Ge$_{2}$Y$_{2}$S$_{5}$ in P$\bar{3}$m1 was studied in rVV10, where its elastic constant C13 equals 21.88 GPa, its elastic constant C33 equals 56.52 GPa, its elastic constant C44 equals 11.64 GPa and its Poisson's ratio (Hill average) equals 0.288. MgBeSi2As4 in I-4 was studied in PBEsol, where its elastic constant C13 equals 54.36 GPa, its elastic constant C33 equals 107.3 GPa, its elastic constant C44 equals 49.79 GPa, its Poisson's ratio (Hill average) equals 0.271, its longitudinal speed of sound in a polycrystal equals 5.639 km/s and its transverse speed of sound in a polycrystal equals 3.159 km/s. Within PBEsol, Au$_{2}$AgSn in P4/mmm is found to have an elastic constant C13 of 103.0 GPa, an elastic constant C33 of 170.1 GPa, an elastic constant C44 of 34.21 GPa and a Poisson's ratio (Hill average) of 0.403. Cs$_{2}$CoS$_{2}$F in P$\bar{3}$m1 was studied in SOGGA11, where its elastic constant C13 equals 7.14 GPa, its elastic constant C33 equals 57.81 GPa, its elastic constant C44 equals 9.50 GPa, its Poisson's ratio (Hill average) equals 0.237, its longitudinal speed of sound in a polycrystal equals 3.250 km/s and its transverse speed of sound in a polycrystal equals 1.908 km/s. RbKMgCl$_{4}$ in I4mm was studied in PBEsol, where its elastic constant C13 equals 13.23 GPa, its elastic constant C33 equals 44.05 GPa, its elastic constant C44 equals 7.01 GPa, its Poisson's ratio (Hill average) equals 0.293, its longitudinal speed of sound in a polycrystal equals 3.893 km/s and its transverse speed of sound in a polycrystal equals 2.104 km/s. Cs$_{2}$CaMgSb$_{2}$ in P$\bar{4}$m2 was studied in PBEsol, where its elastic constant C13 equals 12.04 GPa, its elastic constant C33 equals 28.06 GPa, its elastic constant C44 equals 6.99 GPa, its Poisson's ratio (Hill average) equals 0.265, its longitudinal speed of sound in a polycrystal equals 2.856 km/s and its transverse speed of sound in a polycrystal equals 1.616 km/s. Within PBEsol, GaAlB$_{2}$N$_{4}$ in R3m is found to have an elastic constant C13 of 107.3 GPa, an elastic constant C33 of 677.9 GPa, an elastic constant C44 of 115.7 GPa, a Poisson's ratio (Hill average) of 0.271, a Vickers hardness (empirical estimate) of 20.60 GPa and a longitudinal speed of sound in a polycrystal of 10.01 km/s. RbBeSb in P-6m2 was studied in AM05, where its elastic constant C13 equals 5.41 GPa, its elastic constant C33 equals 48.62 GPa, its elastic constant C44 equals 13.00 GPa, its Poisson's ratio (Hill average) equals 0.207, its longitudinal speed of sound in a polycrystal equals 3.850 km/s and its transverse speed of sound in a polycrystal equals 2.340 km/s. Within HSE06, CaRuAl2 in P4/mmm is found to have an elastic constant C13 of 48.46 GPa, an elastic constant C33 of 132.5 GPa, an elastic constant C44 of 70.89 GPa, a Poisson's ratio (Hill average) of 0.197, a longitudinal speed of sound in a polycrystal of 6.436 km/s and a transverse speed of sound in a polycrystal of 3.955 km/s. TaGeAs in I4mm was studied in PBEsol, where its elastic constant C13 equals 78.44 GPa, its elastic constant C33 equals 312.6 GPa, its elastic constant C44 equals 110.5 GPa, its Poisson's ratio (Hill average) equals 0.216, its longitudinal speed of sound in a polycrystal equals 5.183 km/s and its transverse speed of sound in a polycrystal equals 3.120 km/s. Within HSE06, Pt$_{2}$AuIn in P4/mmm is found to have an elastic constant C13 of 162.4 GPa, an elastic constant C33 of 257.5 GPa, an elastic constant C44 of 86.05 GPa, a Poisson's ratio (Hill average) of 0.341, a longitudinal speed of sound in a polycrystal of 3.994 km/s and a transverse speed of sound in a polycrystal of 1.964 km/s. SrZnC$_{2}$O$_{6}$ in R$\bar{3}$ was studied in BEEF-vdW, where its elastic constant C13 equals 52.83 GPa, its elastic constant C33 equals 89.92 GPa, its elastic constant C44 equals 28.03 GPa, its Poisson's ratio (Hill average) equals 0.340, its longitudinal speed of sound in a polycrystal equals 5.649 km/s and its transverse speed of sound in a polycrystal equals 2.784 km/s. TlGa$_{2}$AlAs$_{4}$ in I$\bar{4}$2m was studied in HSE06, where its elastic constant C13 equals 47.99 GPa, its elastic constant C33 equals 104.2 GPa, its elastic constant C44 equals 50.85 GPa, its Poisson's ratio (Hill average) equals 0.250, its longitudinal speed of sound in a polycrystal equals 4.581 km/s and its transverse speed of sound in a polycrystal equals 2.646 km/s. Ga$_{4}$Al$_{2}$P$_{3}$As$_{3}$ in P$\bar{4}$m2 was studied in PBEsol, where its elastic constant C13 equals 56.37 GPa, its elastic constant C33 equals 119.8 GPa, its elastic constant C44 equals 58.14 GPa, its Poisson's ratio (Hill average) equals 0.253, its Vickers hardness (empirical estimate) equals 6.934 GPa and its longitudinal speed of sound in a polycrystal equals 5.753 km/s. Within HSE06, AlGeTe$_{2}$ in R$\bar{3}$m is found to have an elastic constant C13 of 40.53 GPa, an elastic constant C33 of 90.54 GPa, an elastic constant C44 of 48.39 GPa, a Poisson's ratio (Hill average) of 0.256, a longitudinal speed of sound in a polycrystal of 4.196 km/s and a transverse speed of sound in a polycrystal of 2.402 km/s. Within LDA, Ba$_{2}$AgAs in R$\bar{3}$m is found to have an elastic constant C13 of 22.88 GPa, an elastic constant C33 of 28.39 GPa, an elastic constant C44 of 20.74 GPa, a Poisson's ratio (Hill average) of 0.295, a longitudinal speed of sound in a polycrystal of 2.905 km/s and a transverse speed of sound in a polycrystal of 1.566 km/s. Within PBEsol, cadmium metastannate in R3c is found to have an elastic constant C13 of 109.6 GPa, an elastic constant C33 of 197.4 GPa, an elastic constant C44 of 72.15 GPa, a Poisson's ratio (Hill average) of 0.308, a longitudinal speed of sound in a polycrystal of 5.900 km/s and a transverse speed of sound in a polycrystal of 3.108 km/s. In experiments on CdSnO3 (perovskite structure, Pnma), the longitudinal speed of sound is 6.33 km/s (polycrystal) and the transverse speed of sound is 3.38 km/s (polycrystal). Within PBEsol, KYPo2 in No. 194 is found to have an elastic constant C13 of 16.19 GPa, an elastic constant C33 of 43.44 GPa, an elastic constant C44 of 16.30 GPa, a Poisson's ratio (Hill average) of 0.256, a longitudinal speed of sound in a polycrystal of 2.770 km/s and a transverse speed of sound in a polycrystal of 1.585 km/s. Within WC, BaCaMg in I4mm (remark: doubtful: it relaxed to a cell whose proportions differ from the given one's by over 8%) is found to have an elastic constant C13 of 18.70 GPa, an elastic constant C33 of 26.22 GPa, an elastic constant C44 of 18.75 GPa, a Poisson's ratio (Hill average) of 0.276, a longitudinal speed of sound in a polycrystal of 3.518 km/s and a transverse speed of sound in a polycrystal of 1.957 km/s. Within rVV10, InAl$_{3}$Te$_{4}$ in P6$_{3}$mc is found to have an elastic constant C13 of 10.99 GPa, an elastic constant C33 of 34.17 GPa, an elastic constant C44 of 8.61 GPa and a Poisson's ratio (Hill average) of 0.263. Within PBEsol, Li3AgCl4 in R3m is found to have an elastic constant C13 of 21.10 GPa, an elastic constant C33 of 45.35 GPa, an elastic constant C44 of 5.67 GPa, a Poisson's ratio (Hill average) of 0.392, a longitudinal speed of sound in a polycrystal of 3.615 km/s and a transverse speed of sound in a polycrystal of 1.526 km/s. RuIrGa2 in P4/mmm was studied in PBEsol, where its elastic constant C13 equals 172.7 GPa, its elastic constant C33 equals 364.4 GPa, its elastic constant C44 equals 105.4 GPa, its Drude plasma energy (mean over directions) equals 6.459 eV, its Drude plasma energy (in the basal plane) equals 6.522 eV and its Drude plasma energy (along c) equals 6.330 eV. Within LDA, KGaSiS$_{4}$ in I$\bar{4}$ is found to have an elastic constant C13 of 18.20 GPa, an elastic constant C33 of 38.33 GPa, an elastic constant C44 of 12.87 GPa, a Poisson's ratio (Hill average) of 0.264, a longitudinal speed of sound in a polycrystal of 4.327 km/s and a transverse speed of sound in a polycrystal of 2.452 km/s. Within SG4, In$_{2}$Ga$_{3}$AlP$_{6}$ in P$\bar{4}$m2 is found to have an elastic constant C13 of 60.78 GPa, an elastic constant C33 of 118.5 GPa, an elastic constant C44 of 53.92 GPa, a Poisson's ratio (Hill average) of 0.276, a Vickers hardness (empirical estimate) of 6.340 GPa and a longitudinal speed of sound in a polycrystal of 5.713 km/s.